Calculated properties

Q: What does r2SCAN0 give for rhombohedral Bi2Se3 (R-3m)?
A: The calculated minimum direct band gap is 1.79 eV.
Experimentally, it has a band gap of 0.27 eV (tetradymite, 298 K).